Calculated properties

[SCAN+rVV10] Sc4PAsSb2 (space group P2/m): density of states within about 0.4 eV of the Fermi level = 0.201 states/eV per atom
[optB88-vdW] Y4Rh3Bi8 (space group P-4m2), neutral Y_Bi (site 2 of 4), 30-atom cell (remark: doubtful): density of states within about 0.4 eV of the Fermi level = 0.700 states/eV per atom
[r2SCAN+D3(BJ)] SrAsF (space group Cmcm): density of states within about 0.4 eV of the Fermi level = 0.155 states/eV per atom
[HSE06+D3(BJ)] TiTe5 (space group Cmcm) (remark: doubtful): density of states within about 0.4 eV of the Fermi level = 0.140 states/eV per atom
[r2SCAN+D3(BJ)] TaWS3Se (space group P1), In_Ta (next to 6 S), 1 in 4 (remark: doubtful: the cells may differ in a second way, such as a distortion that only some of them made, so their differences needn't come from the stated change): density of states within about 0.4 eV of the Fermi level = 0.385 states/eV per atom
[DFT (r2SCAN)] Al4Zr2C5 (space group R-3m), P_C (next to 5 Al), 20% P: density of states within about 0.4 eV of the Fermi level = 0.127 states/eV per atom
[DFT (LDA)] V2TaMoS8 (space group P-6m2), Cl substituting for S (site 4 of 4), 1 in 24: density of states within about 0.4 eV of the Fermi level = 0.449 states/eV per atom, spin polarisation near the Fermi level = -12.60 %, net spin moment of the cell = 4.331 μB, largest spin moment on one atom = 0.764 μB
[optB88-vdW] HfZrSe2Te2 (space group P-3m1), neutral Te_Se (next to 3 Hf), 48-atom cell: density of states within about 0.4 eV of the Fermi level = 0.201 states/eV per atom
[DFT-PBEsol] Hf2ZrVN4 (space group R3m): density of states within about 0.4 eV of the Fermi level = 0.487 states/eV per atom
[DFT-PBEsol] niobium monoxide (NbO) (space group Pm-3m), W_Nb, 8.33% W: density of states within about 0.4 eV of the Fermi level = 0.436 states/eV per atom
[hybrid DFT (HSE06)] TaCr3Al2C2 (space group P3m1): density of states within about 0.4 eV of the Fermi level = 0.359 states/eV per atom
[hybrid DFT (HSE06)] La6InPbGe (space group P-6): density of states within about 0.4 eV of the Fermi level = 0.938 states/eV per atom, shear modulus (Hill average) = 16.02 GPa, Young's modulus (Hill average) = 42.95 GPa, highest zone-centre vibration of the computed cell = 160.4 cm⁻¹, energy of mixing from La6InGe2 and La6InPb2 in the P-62m structure = 1.563 meV/atom, Poisson's ratio (Hill average) = 0.340
[SCAN+rVV10] Pd2Ag2Al (space group I4/mmm): density of states within about 0.4 eV of the Fermi level = 0.265 states/eV per atom
[SOGGA] Ta2AgAl3 (space group P63/mmc): density of states within about 0.4 eV of the Fermi level = 0.314 states/eV per atom
[DFT-PBEsol] Mo5Ag2 (space group I4/mmm), Zn substituting for Ag, 10% Zn (remark: doubtful: the cells may differ in a second way, such as a distortion that only some of them made, so their differences needn't come from the stated change): density of states within about 0.4 eV of the Fermi level = 0.773 states/eV per atom
[DFT (r2SCAN)] Sr4Cu4Sb3As (space group I4mm): density of states within about 0.4 eV of the Fermi level = 0.098 states/eV per atom, energy of mixing from SrCuAs and SrCuSb in the P4/nmm structure = 0.930 meV/atom